Relaxed structures from a DFT study of one Sr atom on free-standing monolayer 1T-PtS2 with one S vacancy in the upper face

They can include metastable forms and reference structures, such as a clean host or a free molecule. Learned potentials proposed many of the starting structures, and made any amorphous part.

A slab (Pt16S31Sr), relaxed in r2SCAN+rVV10:
48
Lattice="14.0943 0 0 -7.0471 12.206 0 0 0 16" pbc="T T F"
S 3.704 2.141 6.246
S 10.381 2.144 6.245
S 7.045 7.928 6.247
S 0 2.029 6.255
S -1.777 5.08 6.34
S 1.773 5.08 6.341
S -3.537 8.13 6.34
S -0.002 8.138 6.329
S 3.534 8.131 6.341
S -5.292 11.192 6.256
S -1.762 11.204 6.34
S 1.758 11.205 6.34
S 5.29 11.191 6.255
S 7.046 2.028 6.388
S 5.277 5.091 6.389
S 8.814 5.09 6.388
Pt 1.719 0.993 7.468
Pt 12.369 0.996 7.459
Pt -0.002 4.056 7.547
Pt -3.536 10.179 7.547
Pt 3.533 10.179 7.547
Pt 7.047 10.221 7.468
Pt 5.28 1.025 7.61
Pt 8.809 1.026 7.611
Pt 3.527 4.063 7.611
Pt 7.045 4.07 7.619
Pt 10.563 4.064 7.611
Pt -1.766 7.12 7.581
Pt 1.763 7.119 7.581
Pt 5.292 7.121 7.611
Pt 8.799 7.121 7.61
Pt -0.002 10.176 7.581
S 3.436 0.003 8.788
S 10.656 0.004 8.787
S 1.719 2.976 8.789
S 12.371 2.975 8.787
S -0.002 6.095 8.822
S -1.771 9.16 8.822
S 1.768 9.16 8.822
S 5.329 9.229 8.789
S 8.763 9.229 8.788
S 5.282 3.051 8.87
S 8.808 3.052 8.871
S -3.506 6.117 8.871
S 3.502 6.115 8.871
S 7.046 6.107 8.87
S -0.003 12.184 8.871
Sr 14.085 0.007 9.755

A slab (Pt16S31Sr), relaxed in r2SCAN+rVV10:
48
Lattice="14.0943 0 0 -7.0471 12.206 0 0 0 16" pbc="T T F"
Sr 7.045 9.943 5.873
S 7.045 7.522 7.181
S -3.528 8.155 7.548
S 3.523 8.155 7.548
S 7.045 2.011 7.608
S -0.002 2.06 7.649
S 3.601 2.093 7.59
S 10.489 2.093 7.59
S 5.255 5.009 7.573
S 8.834 5.009 7.573
S -1.772 5.091 7.609
S 1.768 5.091 7.609
S -0.002 8.153 7.581
S -1.768 11.207 7.611
S 1.764 11.207 7.611
S -5.308 11.266 7.666
S 5.303 11.266 7.666
Pt 5.288 7.085 8.746
Pt 8.802 7.085 8.746
Pt 1.732 1.078 8.849
Pt 12.358 1.078 8.85
Pt 7.045 4.044 8.832
Pt -1.769 7.141 8.828
Pt 1.764 7.141 8.828
Pt -3.539 10.176 8.835
Pt -0.002 10.183 8.848
Pt 3.535 10.176 8.835
Pt 5.264 1.017 8.876
Pt 8.825 1.017 8.876
Pt -0.002 4.104 8.867
Pt 3.518 4.072 8.877
Pt 10.572 4.072 8.878
Pt 7.045 10.293 8.915
S 7.045 6.1 10.016
S 5.349 9.143 10.002
S 8.741 9.143 10.002
S 3.475 0.006 10.11
S 10.615 0.006 10.11
S -1.732 3.052 10.127
S 1.728 3.052 10.127
S 5.286 3.056 10.115
S 8.803 3.056 10.115
S -3.55 6.157 10.081
S -0.002 6.153 10.087
S 3.546 6.157 10.081
S -1.788 9.173 10.071
S 1.784 9.173 10.071
S -0.002 12.202 10.115

A slab (Pt16S31Sr), relaxed in r2SCAN+rVV10:
48
Lattice="14.0943 0 0 -7.0471 12.206 0 0 0 16" pbc="T T F"
Sr 10.867 0.202 5.886
S 10.05 2.433 7.108
S 1.769 11.173 7.428
S 0.017 1.97 7.52
S 3.584 2.063 7.513
S 6.951 2.073 7.478
S -1.765 5.103 7.487
S 1.773 5.075 7.515
S 5.269 5.106 7.542
S 8.753 5.174 7.528
S 7.073 8.025 7.546
S 0.004 8.124 7.499
S 3.561 8.127 7.524
S -1.768 11.194 7.527
S -3.529 8.129 7.569
S 5.46 11.138 7.624
S -5.263 11.153 7.606
Pt 8.778 1.063 8.632
Pt -0.009 4.045 8.724
Pt 10.542 4.108 8.698
Pt 0.009 10.162 8.738
Pt 3.561 10.182 8.74
Pt 1.768 0.972 8.751
Pt 5.274 1.02 8.787
Pt 12.435 0.965 8.772
Pt 3.503 4.05 8.788
Pt 7.021 4.088 8.768
Pt -1.742 7.109 8.773
Pt 1.773 7.112 8.754
Pt 5.296 7.134 8.819
Pt -3.489 10.16 8.817
Pt 7.145 10.151 8.846
Pt 8.821 7.125 8.852
S 10.598 0.075 9.889
S 8.798 3.035 9.938
S 12.3 2.989 9.89
S 7.109 0.004 9.979
S 1.718 3.004 9.997
S 5.277 3.049 10.033
S -3.471 6.064 10.047
S 0.02 6.076 9.991
S 3.507 6.1 10.033
S -1.686 9.154 10.021
S 1.795 9.172 9.976
S 7.041 6.093 10.07
S -5.233 9.179 10.114
S 5.293 9.19 10.055
S -3.541 12.196 10.054

A slab (Pt16S31Sr), relaxed in r2SCAN+rVV10:
48
Lattice="14.0943 0 0 -7.0471 12.206 0 0 0 16" pbc="T T F"
Sr 0 0.001 5.886
S 3.703 2.14 7.467
S 10.386 2.14 7.468
S 7.045 7.928 7.466
S 7.045 2.036 7.584
S -0.002 2.072 7.648
S -1.765 5.1 7.612
S 1.761 5.1 7.611
S 5.284 5.086 7.584
S 8.805 5.086 7.584
S -3.515 8.131 7.612
S -0.002 8.139 7.614
S 3.511 8.132 7.611
S -5.256 11.172 7.648
S -1.752 11.184 7.612
S 1.748 11.185 7.612
S 5.253 11.173 7.648
Pt 1.744 1.01 8.809
Pt 5.282 1.024 8.837
Pt 8.807 1.024 8.838
Pt 12.344 1.012 8.809
Pt 3.526 4.066 8.836
Pt 7.045 4.069 8.831
Pt 10.563 4.066 8.837
Pt 5.289 7.118 8.837
Pt 8.801 7.119 8.836
Pt 7.046 10.189 8.808
Pt -0.002 4.098 8.866
Pt -1.764 7.122 8.869
Pt 1.76 7.122 8.868
Pt -3.502 10.159 8.866
Pt -0.002 10.173 8.869
Pt 3.499 10.16 8.866
S 3.482 0.029 10.071
S 7.044 0.004 10.112
S 10.608 0.028 10.071
S 1.763 3.005 10.07
S 12.326 3.006 10.071
S 5.284 3.053 10.077
S 8.805 3.054 10.078
S -0.002 6.097 10.114
S 3.524 6.102 10.111
S 7.045 6.102 10.077
S 10.566 6.103 10.111
S -1.77 9.159 10.114
S 1.767 9.16 10.114
S 5.327 9.176 10.07
S 8.764 9.176 10.071

A slab (Pt16S31Sr), relaxed in r2SCAN+rVV10:
48
Lattice="14.0943 0 0 -7.0471 12.206 0 0 0 16" pbc="T T F"
S -5.319 11.208 6.346
S 3.729 2.113 6.413
S 7.082 7.921 6.413
S 1.773 5.031 6.496
S 5.338 5.056 6.545
S -3.521 8.104 6.488
S 0.006 8.134 6.501
S 3.577 8.156 6.496
S -1.731 11.203 6.488
S -0.061 2.033 6.627
S 7.152 2.019 6.637
S 8.875 5.003 6.637
S 5.256 11.243 6.628
S -1.783 5.045 6.65
S 1.787 11.228 6.65
S 10.828 1.886 7.162
Pt 1.796 1.074 7.505
Pt 7.015 10.114 7.505
Pt 1.786 7.107 7.721
Pt -3.549 10.186 7.65
Pt 5.312 1.012 7.779
Pt 3.556 4.047 7.765
Pt 0.008 4.067 7.846
Pt -1.756 7.134 7.782
Pt 5.321 7.103 7.765
Pt 8.827 7.1 7.78
Pt -0.009 10.16 7.782
Pt 3.529 10.166 7.846
Pt 7.078 4.051 7.859
Pt 8.801 0.971 8.017
Pt 10.607 4.099 8.017
S 3.445 0.004 8.88
S 8.767 9.221 8.88
S 1.792 2.974 8.966
S 3.527 6.101 9.004
S 0.049 6.162 9.021
S 1.736 9.083 9.021
S -1.81 9.183 8.977
S 5.368 9.168 8.967
S 5.287 3.037 9.058
S 7.061 6.11 9.058
S -3.516 6.208 9.099
S -0.087 12.148 9.099
S 8.773 3.073 9.241
Pt 11.605 1.437 9.309
S -1.631 3.513 9.465
S 3.189 11.862 9.465
Sr -0.002 0.002 9.654
